[HSE06-D3(BJ)//r²SCAN+rVV10] AlN(10-10) surface with one NH₂ bonded to each topmost Al atom and one H to each topmost N atom, reaction N-AlH2(NMe3)* + NH3 → N-AlH(NH2)(NMe3)* + H2 (co-reactant's ligand exchange; following N-H* + AlH3(NMe3) → N-AlH2(NMe3)* + H2; the grafted Al is bonded to one N and two NH2 of the surface), simulation box cross-sectional area: 0.93 nm2 (remark: not checked against measurements; other bonds change too): E(separated products) − E(separated reactants) = -0.60 eV, energy required to desorb the gaseous product = 0.10 eV
[RPBE//r²SCAN+rVV10] Si(100)-(2×1), with one F on each dimer atom, etch step (*Si)2SiF2 + Br(g) → (*Si)SiBrF2 + *Si• (Br• breaking the Si-Si back bond; once the site has reacted with 1 F2), 1.18 nm² cell (remark: not checked against measurements; the path was followed in a higher electronic state; without the halogen atom's spin-orbit coupling): reaction energy ΔEr from the isolated reactants to the product = -0.87 eV
[r²SCAN+rVV10//rev-vdW-DF2] the reaction cyclo[C(CH3)(NCH3)N(CH3)Si]* → SiN(C(CH3)(NCH3))(CH3)* on Ni(111) (remark: not checked against measurements; a bond is so stretched that an adsorbate may be little more than its pieces): surface reaction energy ΔE, each adsorbate in its own cell = -0.52 eV
[RPBE//rev-vdW-DF2] CHCHCHCHCHCHO* dissociation to CHCHCCHCHCHO* + H* at the (100) surface of rhodium (remark: not checked against measurements): surface reaction energy ΔE, each adsorbate in its own cell = 0.11 eV
[r²SCAN+rVV10//rev-vdW-DF2] reaction Zr(CH3O)(MeCp)2(CH3)* + H* → Zr(CH3O)(MeCp)2* + CH4* on Al-terminated D023-ZrAl3(110) (remark: this method puts whole depositions too far uphill): surface reaction energy ΔE, each adsorbate in its own cell = -0.77 eV
[r²SCAN+rVV10//rev-vdW-DF2] the reaction CH3C(CH)CH2* → CH3CCH2* + CH* on Al/Cu-terminated η2-CuAl(001) (axes b < c < a) (remark: not checked against measurements): surface reaction energy ΔE, each adsorbate in its own cell = 0.78 eV
[RPBE//rev-vdW-DF2] Co(CO)₃(NO)(a) → Co(CO)₂(NO)(a) + CO(a), CoSi₂(110), Co/Si termination (remark: this method puts whole depositions too far uphill; a bond is so stretched that an adsorbate may be little more than its pieces; a ligand is bound by another atom than usual): surface reaction energy ΔE, each adsorbate in its own cell = -0.70 eV
[rev-vdW-DF2] cleavage of AlI₄* into AlI₃* and I* on the Al/Cu-terminated (101) surface of θ-phase CuAl₂ (remark: this method puts whole depositions too far uphill): surface reaction energy ΔE, each adsorbate in its own cell = -0.90 eV
[ωB97M-V//r²SCAN+rVV10] otherwise clean InAs(110) surface, reaction CH3* + H* → CH4(g) (recombinative desorption) at two top atoms that face each other across a trough (In-CH3 and As-H), slab model with a 1.57 nm² lateral cell (remark: not checked against measurements): ΔE_rxn (separated products) = -0.77 eV, ΔE(ads. products), pre-desorption reaction energy = -1.00 eV, ΔE_des of the gaseous product = 0.23 eV
[r²SCAN+rVV10] bare Co(0001), reaction AlCl3 → AlCl2* + Cl* (dissociative adsorption), 0.84 nm² cell (remark: not checked against measurements; other bonds change too): overall reaction energy, from the separated reactants to the product = -2.46 eV
[PBE0-D3(BJ) on r²SCAN+rVV10 geometries] a-WO₃, reaction W-O + HBr → W-Br + H-O of one molecule with one W-O bond, attack on W bonded to 5 O, cleaving one typical 1.91 Å bond to O that bridges 2 W at 108° (remark: the same calculation in r2SCAN+rVV10 missed its lab check on reaction energies; a learned potential made the glass; its cells are open ones, with large voids; the search is unsure in glasses with a metal; the attacked bond doesn't fully break): net reaction energy E_rxn (reference: molecule in vacuum and empty glass matrix, negative values favorable) = -0.30 eV
[rev-vdW-DF2] elementary step Si₃H₈(ads) → SiH₃SiH₂SiH₂(ads) + H(ads) on NiSi(111) terminated by both Ni and Si, at a 1-dimethylamino-2-propoxide precoverage of 1.9 nm⁻², 1.54 nm² cell, dmap: 1-dimethylamino-2-propoxide (remark: not checked against measurements; an adsorbed state may be short-lived; it may split as it lands; the layer rearranges into a lower form than its reference; the layer has a lower arrangement that the search missed): surface reaction energy ΔE, each adsorbate in its own cell = -1.16 eV
[r²SCAN+rVV10//rev-vdW-DF2] CH₂CHC* dissociation to CHCHC* + H* at the (111) surface of platinum (remark: not checked against measurements): surface reaction energy ΔE, each adsorbate in its own cell = 0.23 eV
[rev-vdW-DF2] dissociation of adsorbed CH₃C(O)CHC(CH₂)O into adsorbed CH₃C(O)CHCCH₂ and adsorbed O on the Si-terminated (011) surface of PtSi (b < a < c setting) precovered with 15.8 Si per nm², slab area 1.58 × 10⁻¹⁴ cm² per cell (remark: not checked against measurements; the surface itself rearranges; the layer rearranges into a higher form than its reference, and a lower one may exist; the search may have missed a lower arrangement of the layer): surface reaction energy ΔE, each adsorbate in its own cell = -0.75 eV
[r²SCAN+rVV10//rev-vdW-DF2] the reaction Si3H8* + Br* → SiH3SiH2SiH2* + HBr* on Sc/Si-terminated ScSi(010) (axes c < a < b) (remark: not checked against measurements; an adsorbate has partly split): surface reaction energy ΔE, each adsorbate in its own cell = 2.53 eV
[HSE06-D3(BJ)//r²SCAN+rVV10] hydroxylated bixbyite In₂O₃(111) with 3.4×10¹⁴ cm⁻² bridging OH groups, reaction O-H* + O-In(acac)2* → (O)2In(acac)* + Hacac (later ligand exchange; following O-H* + In(acac)3 → O-In(acac)2* + Hacac; the grafted In is bonded to one O and one OH of the surface), slab model with a 1.78 nm² lateral cell (remark: not checked against measurements; may be largely strain): ΔE_rxn (separated products) = 2.57 eV, ΔE(ads. products), pre-desorption reaction energy = 1.56 eV, ΔE_des of the gaseous product = 1.01 eV
[rev-vdW-DF2] reaction Si₂H₆(a) + I(a) → SiH₃SiH₂(a) + HI(a) on Si-terminated (112) tetragonal MoSi₂ precovered to 5.6 I per nm², slab area 1.24 × 10⁻¹⁴ cm² per cell (remark: not checked against measurements; the surface itself rearranges; the layer rearranges into a higher form than its reference, and a lower one may exist; the search may have missed a lower arrangement of the layer): surface reaction energy ΔE, each adsorbate in its own cell = 0.48 eV
[optB88-vdW//rev-vdW-DF2] H atom transfer from adsorbed CH₃CH₂CH₃ to the Al-terminated NiAl(100) surface, leaving CH₃CH₂CH₂* (remark: not checked against measurements): surface reaction energy ΔE, each adsorbate in its own cell = -0.66 eV
[RPBE//r²SCAN+rVV10] (110) MgF₂ surface, ligand transfer F* + SOCl2 → Cl* + SOFCl, which hands Cl to a top Mg atom (originally bonded to 5 F), periodic surface cell, 1.58 nm² in area (remark: not checked against measurements; the product has a lower form): E_rxn, isolated reactants to isolated products = 1.30 eV, energy change on desorption of the gaseous product = 0.34 eV
[r²SCAN+rVV10//rev-vdW-DF2] CHCCHCHCHC(a) → CHCCH(a) + CHCHC(a), TiN(100), N/Ti termination (remark: not checked against measurements): surface reaction energy ΔE, each adsorbate in its own cell = 0.95 eV
[RPBE//rev-vdW-DF2] elementary step N₂H₄* → 2 NH₂* on an Ir(111) slab with 1.9 EtCp/nm² precoverage, slab area 1.61 × 10⁻¹⁴ cm² per cell (remark: not checked against measurements): surface reaction energy ΔE, each adsorbate in its own cell = -0.28 eV
[r²SCAN+rVV10] hydroxylated rutile SnO2(110), with 4.7 terminal OH and 4.7 bridging OH per nm², reaction O-Sn(iPr)(NMe2)2* + H2O → O-Sn(iPr)(NMe2)(OH)* + HNMe2 (co-reactant's ligand exchange; following O-H* + Sn(iPr)(NMe2)3 → O-Sn(iPr)(NMe2)2* + HNMe2; the grafted Sn is bonded to one O of the surface), 1.29 nm² cell (remark: not checked against measurements; other bonds change too; sensitive to the slab's thickness): energy of reaction between isolated reactants and isolated products = -0.27 eV, reaction energy to the adsorbed product state, referenced to the separated reactants, before desorption = -1.05 eV, ΔE_des of the gaseous product = 0.77 eV
[optB88-vdW//rev-vdW-DF2] reaction Hf(MeCp)(NH3)* → Hf(MeCp)(NH2)* + H* on Hf/N-terminated HfN(100) (remark: this method puts whole depositions too far uphill): surface reaction energy ΔE, each adsorbate in its own cell = -2.05 eV
[r²SCAN+rVV10] Si₀.₅Ge₀.₅(100)-(2×1), with one F on each dimer atom, etch step F(g) → F (on the site's own Ge), with the surface's Ge-Si and Ge-F parted, and Si-F formed (the first reaction of F• near the Ge-Si back bond of (*Si)GeF3; once the site has reacted with 2 F2), at a site where one Ge atom starts bonded to F at 1.70, F at 1.75, F at 1.75, F at 2.28, Si at 2.37 Å, 1.22 nm² cell (remark: not checked against measurements; one random arrangement of the alloy): reaction energy ΔEr from the isolated reactants to the product = -3.74 eV